DFT results

* Ir4Zn3Sn (space group I4/mmm): DFT (LDA) formation energy -0.17 eV/atom
* trigonal Mg4SnSiO8 (space group #156), +1% [1-100] uniaxial strain: DFT (LDA) hole mass (harmonic mean over directions) 3.340 m_e
* orthorhombic V2NbB4 (space group #71): DFT-PBEsol formation energy -0.86 eV/atom
* MgZn3SeTe3 (space group P3m1): DFT (r2SCAN) volume 28.3 Å³/atom
* monoclinic Zr2TiWN4 (space group #12): OFR2 density of states within about 0.2 eV of the Fermi level 0.293 states/eV per atom
* Hf3TiS8, atomically thin sheet, biaxially strained in plane by +3%: DFT-PBEsol energy relative to the unstrained cell 18.80 meV/atom, mean in-plane stress, positive in tension 2.600 N/m
* trigonal Rh2Au (space group #164): PBEsol+SOC density of states within about 0.2 eV of the Fermi level 1.319 states/eV per atom
* monoclinic ScAgS2O8 (space group #12): DFT (r2SCAN) lattice constant a 8.386 Å, lattice constant b 5.347 Å, lattice constant c 7.302 Å, density 3.502 g/cm³, mean distance to the nearest neighbour 1.589 Å, β of the conventional cell 92.57 °
* orthorhombic BaBiCuSe3 (space group #63): DFT-PBEsol formation energy -0.90 eV/atom
* cubic CaSiO3 perovskite (space group Pm-3m): hybrid DFT (HSE06) calculated smallest direct gap 6.982 eV
* rhombohedral InGaZnO4 (space group #160), (10-10) in-plane biaxial strain of +0.5%: PET-MAD-S 1.6 (machine-learned potential) energy relative to the unstrained cell 0.475 meV/atom, mean in-plane stress, positive in tension 1.276 GPa
* orthorhombic Mg3STe2 (space group #44): PET-OMAD-S (machine-learned potential) formation energy -1.00 eV/atom